Calculated properties

free-standing (011) slab of polar orthorhombic (Pca21) HfO2 with 8 cation layers, polar axis c, 1×2 cell, with 1 × (F⁻ added on the positive face and O replaced by F on the negative face) per 74 Å² cell
functional: r2SCAN+rVV10
remark: not checked against measurements
spacing between cation layers 1 and 2 (counted from the polarization's positive face): 1.299 Å
spacing between cation layers 2 and 3 (counted from the polarization's positive face): 2.115 Å
spacing between cation layers 3 and 4 (counted from the polarization's positive face): 1.641 Å
spacing between cation layers 4 and 5 (counted from the polarization's positive face): 1.870 Å
spacing between cation layers 5 and 6 (counted from the polarization's positive face): 1.750 Å
spacing between cation layers 6 and 7 (counted from the polarization's positive face): 1.938 Å

a free-standing (100) film of 5 cation layers cut from monoclinic (P21/c) ZrO2, bare
functional: r2SCAN+rVV10
remark: not checked against measurements
spacing between cation layers 1 and 2 (counted from the face with the higher vacuum level): 2.212 Å
spacing between cation layers 2 and 3 (counted from the face with the higher vacuum level): 2.808 Å
spacing between cation layers 3 and 4 (counted from the face with the higher vacuum level): 2.225 Å
spacing between cation layers 4 and 5 (counted from the face with the higher vacuum level): 2.754 Å